At the a collision-limit estimate on r2SCAN-D4//PBE0-D3(BJ) with Lindemann falloff level, the gas-phase reaction Al(CH3CH(CH2)CH3)2(EtCp) → Al(CH3CH(CH2)CH3)2 + EtCp (remark: not checked against measurements) shows a log10 of the upper-bound rate coefficient in s⁻¹ (300 °C, 100 Pa N2 buffer gas) of -7.7.
According to a collision-limit estimate on PBE0-D3(BJ) with Lindemann falloff, the gas-phase reaction Al(CH3CH(CH2)CH3)I2 → AlI2 + CH3CH(CH2)CH3 (remark: not checked against measurements) has a log10 of the upper-bound rate coefficient in s⁻¹ (300 °C, 100 Pa N2 buffer gas) of -8.0.
According to a collision-limit estimate on CCSD(T)//PBE0-D3(BJ) with Lindemann falloff, the gas-phase reaction NiCp2 → NiCp + Cp (remark: not checked against measurements) has a log10 of the upper-bound rate coefficient in s⁻¹ (300 °C, 100 Pa N2 buffer gas) of -13.5.
According to a collision-limit estimate on r2SCAN-D4//PBE0-D3(BJ) with Lindemann falloff, the gas-phase reaction Al(CH3CH(CH2)CH3)Cl2 → Al(CH3CHCH2)Cl2 + CH3 (remark: not checked against measurements) has a log10 of the upper-bound rate coefficient in s⁻¹ (300 °C, 100 Pa N2 buffer gas) of -7.5.
At the a collision-limit estimate on ωB97M-V//PBE0-D3(BJ) with Lindemann falloff level, the gas-phase reaction MoO2I2 → MoOI2 + O (remark: not checked against measurements; unsure, as CCSD(T) disagrees) shows a log10 of the upper-bound rate coefficient in s⁻¹ (300 °C, 100 Pa N2 buffer gas) of -32.9.
At the a collision-limit estimate on PBE0-D3(BJ) with Lindemann falloff level, the gas-phase reaction MoOCl4 → MoOCl3 + Cl (remark: not checked against measurements) shows a log10 of the upper-bound rate coefficient in s⁻¹ (300 °C, 100 Pa N2 buffer gas) of -2.3.
According to a collision-limit estimate on PBE0-D3(BJ) with Lindemann falloff, the gas-phase reaction Al(N(CH3)2)2(EtCp) → Al(N(CH3)2)2 + EtCp (remark: not checked against measurements) has a log10 of the upper-bound rate coefficient in s⁻¹ (300 °C, 100 Pa N2 buffer gas) of -6.8.
According to a collision-limit estimate on ωB97M-V//PBE0-D3(BJ) with Lindemann falloff, the gas-phase reaction SiH3CH3 → CH3 + SiH3 (remark: not checked against measurements) has a log10 of the upper-bound rate coefficient in s⁻¹ (300 °C, 100 Pa N2 buffer gas) of -16.5.
According to a collision-limit estimate on ωB97M-V//PBE0-D3(BJ) with Lindemann falloff, the gas-phase reaction Al(Me-amd)Cl2 → AlCl2 + Me-amd (Me-amd: N,N'-dimethylacetamidinate) (remark: not checked against measurements) has a log10 of the upper-bound rate coefficient in s⁻¹ (300 °C, 100 Pa N2 buffer gas) of -27.7.
According to a collision-limit estimate on r2SCAN-D4//PBE0-D3(BJ) with Lindemann falloff, the gas-phase reaction Ru(hfac)2(CO)2 → Ru(hfac)2(CO) + CO (hfac: hexafluoroacetylacetonate) (remark: not checked against measurements) has a log10 of the upper-bound rate coefficient in s⁻¹ (300 °C, 100 Pa N2 buffer gas) of -0.4.
At the a collision-limit estimate on PBE0-D3(BJ) with Lindemann falloff level, the gas-phase reaction Ir(cod)Cp → IrCp + cod (cod: 1,5-cyclooctadiene) (remark: not checked against measurements; the products need a change of spin) shows a log10 of the upper-bound rate coefficient in s⁻¹ (300 °C, 100 Pa N2 buffer gas) of -24.8.
At the a collision-limit estimate on PBE0-D3(BJ) with Lindemann falloff level, the gas-phase reaction Ti(CH3)2Cp2 → Ti(CH3)Cp2 + CH3 (remark: not checked against measurements) shows a log10 of the upper-bound rate coefficient in s⁻¹ (300 °C, 100 Pa N2 buffer gas) of 4.1.
According to a collision-limit estimate on ωB97M-V//PBE0-D3(BJ) with Lindemann falloff, the gas-phase reaction SiH3N(CH3)2 → SiH2N(CH3)2 + H (remark: not checked against measurements) has a log10 of the upper-bound rate coefficient in s⁻¹ (300 °C, 100 Pa N2 buffer gas) of -17.4.
According to a collision-limit estimate on ωB97M-V//PBE0-D3(BJ) with Lindemann falloff, the gas-phase reaction MoOBr2 → MoOBr + Br (remark: not checked against measurements) has a log10 of the upper-bound rate coefficient in s⁻¹ (300 °C, 100 Pa N2 buffer gas) of -19.4.
At the transition-state theory on ωB97M(2)//PBE0-D3(BJ) with Lindemann falloff level, the gas-phase reaction Ir(acac)(cod) → Ir(CH3)(cod) + CH3C(O)CHCO (acac: acetylacetonate, cod: 1,5-cyclooctadiene) (remark: the same calculation in ωB97M-V missed its lab check on main-group rates; the saddle lies below the separated products; a bond opens before this saddle, over an unknown barrier) shows a log10 of the upper-bound rate coefficient in s⁻¹ (300 °C, 100 Pa N2 buffer gas) of -7.9.
According to a collision-limit estimate on ωB97M(2)//PBE0-D3(BJ) with Lindemann falloff, the gas-phase reaction Al(C2H5)I2 → Al(C2H5)I + I (remark: not checked against measurements) has a log10 of the upper-bound rate coefficient in s⁻¹ (300 °C, 100 Pa N2 buffer gas) of -14.1.
At the a collision-limit estimate on ωB97M-V//PBE0-D3(BJ) with Lindemann falloff level, the gas-phase reaction Zn(C2H5)F → ZnF + C2H5 (remark: not checked against measurements) shows a log10 of the upper-bound rate coefficient in s⁻¹ (300 °C, 100 Pa N2 buffer gas) of -8.8.
At the a collision-limit estimate on ωB97M-V//PBE0-D3(BJ) with Lindemann falloff level, the gas-phase reaction Nb((CH3)3CN)(N(CH3)2)3 → Nb((CH3)3CN)(N(CH3)2)2 + N(CH3)2 (remark: not checked against measurements) shows a log10 of the upper-bound rate coefficient in s⁻¹ (300 °C, 100 Pa N2 buffer gas) of -11.1.
At the a collision-limit estimate on r2SCAN-D4//PBE0-D3(BJ) with Lindemann falloff level, the gas-phase reaction Al(C2H5)Br2 → AlBr2 + C2H5 (remark: not checked against measurements) shows a log10 of the upper-bound rate coefficient in s⁻¹ (300 °C, 100 Pa N2 buffer gas) of -7.2.
According to a collision-limit estimate on r2SCAN-D4//PBE0-D3(BJ) with Lindemann falloff, the gas-phase reaction Ir(C2H4)2Cp → Ir(C2H4)Cp + C2H4 (remark: not checked against measurements) has a log10 of the upper-bound rate coefficient in s⁻¹ (300 °C, 100 Pa N2 buffer gas) of -0.4.
According to a collision-limit estimate on CCSD(T)//PBE0-D3(BJ) with Lindemann falloff, the gas-phase reaction CH3CH(CH3)NCH2 → CH3CHNCH2 + CH3 (remark: not checked against measurements) has a log10 of the upper-bound rate coefficient in s⁻¹ (300 °C, 100 Pa N2 buffer gas) of -9.6.
At the a collision-limit estimate on ωB97M(2)//PBE0-D3(BJ) with Lindemann falloff level, the gas-phase reaction IrF5 → IrF4 + F (remark: not checked against measurements) shows a log10 of the upper-bound rate coefficient in s⁻¹ (300 °C, 100 Pa N2 buffer gas) of -1.3.
According to a collision-limit estimate on r2SCAN-D4//PBE0-D3(BJ) with Lindemann falloff, the gas-phase reaction CuF → Cu + F (remark: not checked against measurements) has a log10 of the upper-bound rate coefficient in s⁻¹ (300 °C, 100 Pa N2 buffer gas) of -30.5.
At the a collision-limit estimate on r2SCAN-D4//PBE0-D3(BJ) with Lindemann falloff level, the gas-phase reaction CH3CH2CH2CH2CH3 → CH3CH2CH2CH2 + CH3 (remark: not checked against measurements) shows a log10 of the upper-bound rate coefficient in s⁻¹ (300 °C, 100 Pa N2 buffer gas) of -11.0.
At the a collision-limit estimate on ωB97M(2)//PBE0-D3(BJ) with Lindemann falloff level, the gas-phase reaction Al(Me-amd)(CH3)2 → Al(CH3)2 + Me-amd (Me-amd: N,N'-dimethylacetamidinate) (remark: not checked against measurements) shows a log10 of the upper-bound rate coefficient in s⁻¹ (300 °C, 100 Pa N2 buffer gas) of -26.3.
According to a collision-limit estimate on r2SCAN-D4//PBE0-D3(BJ) with Lindemann falloff, the gas-phase reaction TaI3 → TaI2 + I (remark: not checked against measurements; a ground state's spin is unsure) has a log10 of the upper-bound rate coefficient in s⁻¹ (300 °C, 100 Pa N2 buffer gas) of -15.6.
At the a collision-limit estimate on ωB97M(2)//PBE0-D3(BJ) with Lindemann falloff level, the gas-phase reaction Ni(acac)2 → Ni(CH3C(O)CHCO)(acac) + CH3 (acac: acetylacetonate) (remark: not checked against measurements; a ground state's spin is unsure) shows a log10 of the upper-bound rate coefficient in s⁻¹ (300 °C, 100 Pa N2 buffer gas) of -10.5.
According to a collision-limit estimate on CCSD(T)//PBE0-D3(BJ) with Lindemann falloff, the gas-phase reaction AlH(CH3)I → AlH(CH3) + I (remark: not checked against measurements) has a log10 of the upper-bound rate coefficient in s⁻¹ (300 °C, 100 Pa N2 buffer gas) of -16.7.
According to a collision-limit estimate on ωB97M-V//PBE0-D3(BJ) with Lindemann falloff, the gas-phase reaction WF3 → WF2 + F (remark: not checked against measurements; spin-orbit coupling is treated only roughly; a ground state's spin is unsure) has a log10 of the upper-bound rate coefficient in s⁻¹ (300 °C, 100 Pa N2 buffer gas) of -32.8.
At the a collision-limit estimate on ωB97M(2)//PBE0-D3(BJ) with Lindemann falloff level, the gas-phase reaction CuI → Cu + I (remark: not checked against measurements) shows a log10 of the upper-bound rate coefficient in s⁻¹ (300 °C, 100 Pa N2 buffer gas) of -18.1.
At the a collision-limit estimate on ωB97M(2)//PBE0-D3(BJ) with Lindemann falloff level, the gas-phase reaction BH2Br → BHBr + H (remark: not checked against measurements) shows a log10 of the upper-bound rate coefficient in s⁻¹ (300 °C, 100 Pa N2 buffer gas) of -27.8.
At the a collision-limit estimate on PBE0-D3(BJ) with Lindemann falloff level, the gas-phase reaction ScCp2Cl → ScCp2 + Cl (remark: not checked against measurements) shows a log10 of the upper-bound rate coefficient in s⁻¹ (300 °C, 100 Pa N2 buffer gas) of -26.2.